Computed values

Task: estimate the GFN1-xTB (tight binding) result for Ti4VCrC4 (C2/m) (-3.6% biaxial strain in the (001) plane, other dimensions held).
Answer: energy relative to the unstrained structure 43.44 meV per atom and ⟨σ∥⟩ (tension positive) -20.92 GPa